DFT results

K4La3PrS8 in R-3m was studied in r2SCAN+rVV10, where its VB1–VB2 splitting equals 0.00 eV.

Within r2SCAN, RbNbO3 in P4mm is found to have a VB1–VB2 splitting of 1.41 eV.

Within r2SCAN+rVV10, C8H12ClNO2 in Cc is found to have a VB1–VB2 splitting of 0.00 eV.

CH5N5O6PbS in P-1 was studied in r2SCAN+rVV10, where its VB1–VB2 splitting equals 0.14 eV.

CoCs3N6O12 in Fm-3 was studied in r2SCAN+U, where its VB1–VB2 splitting equals 0.00 eV.

Within r2SCAN, F6LaNaSr in P3 is found to have a VB1–VB2 splitting of 0.00 eV.

Within r2SCAN, DyLuCu2O2Se2 in P4mm is found to have a VB1–VB2 splitting of 0.00 eV.

Within r2SCAN, CsO8PrSe2 in P-3 is found to have a VB1–VB2 splitting of 0.00 eV.

Rb2U3ZrO12 in R-3m was studied in r2SCAN, where its VB1–VB2 splitting equals 0.05 eV.

I2KO8V in P21/c was studied in r2SCAN, where its VB1–VB2 splitting equals 0.00 eV.

Within r2SCAN+rVV10, Cl5Fr2OTa in I4mm is found to have a VB1–VB2 splitting of 0.00 eV.

K3S6Th2Tl in C2/m was studied in r2SCAN+rVV10, where its VB1–VB2 splitting equals 0.71 eV.

Within r2SCAN+rVV10, Fr3Sb in Fm-3m is found to have a VB1–VB2 splitting of 0.00 eV.

Within r2SCAN+rVV10, HfK2Se6Y2 in C2/m is found to have a VB1–VB2 splitting of 0.00 eV.

Ra3CdTa2O9 in P-3m1 was studied in r2SCAN, where its VB1–VB2 splitting equals 0.00 eV.

Within r2SCAN+rVV10, BaSr3Bi2O in I4mm is found to have a VB1–VB2 splitting of 0.00 eV.

Within r2SCAN+rVV10, Ba3S2Te in P-3m1 is found to have a VB1–VB2 splitting of 0.00 eV.

V2FeRuAs2 in Pm was studied in r2SCAN, where its VB1–VB2 splitting equals 0.04 eV.

CH3O3PPb in R-3 was studied in r2SCAN+rVV10, where its VB1–VB2 splitting equals 0.06 eV.

Within r2SCAN+rVV10, C12H22Se2Si2 in P-1 is found to have a VB1–VB2 splitting of 0.05 eV.

Pb3Ho2Sn3S12 in Pmc21 was studied in r2SCAN, where its VB1–VB2 splitting equals 0.00 eV.

Within r2SCAN, Li2O2 in Cmce is found to have a VB1–VB2 splitting of 0.04 eV.

Within r2SCAN, cubic CaO3Si perovskite in Pm-3m is found to have a VB1–VB2 splitting of 0.00 eV.

Within r2SCAN, Tl2CeUO6 in Fm-3m is found to have a VB1–VB2 splitting of 0.47 eV.

GaInSe4Tl2 in I-4 was studied in r2SCAN+rVV10, where its VB1–VB2 splitting equals 0.50 eV.

Within r2SCAN, NOP in P32 is found to have a VB1–VB2 splitting of 0.05 eV.

Within r2SCAN, KNbO3 in Amm2 is found to have a VB1–VB2 splitting of 0.02 eV.

LiNaS4Sb2 in C2 was studied in r2SCAN, where its VB1–VB2 splitting equals 0.85 eV.

Within r2SCAN, AlFeH6K in P312 is found to have a VB1–VB2 splitting of 0.14 eV.

BaPb2IF5 in P4/nmm was studied in r2SCAN, where its VB1–VB2 splitting equals 0.00 eV.

AgBaLaO3 in P21/m was studied in r2SCAN, where its VB1–VB2 splitting equals 0.00 eV.

KCaPmBr6 in P-31c was studied in r2SCAN+rVV10, where its VB1–VB2 splitting equals 0.00 eV.